Simulation summary

[DFT-HSE06] Cu8Ga (I4/mmm, #139): density of states within about 0.2 eV of the Fermi energy = 0.242 states/eV per atom
[vdW-DF3-opt1] WNi4 (I4/m, #87): density of states within about 0.2 eV of the Fermi energy = 0.922 states/eV per atom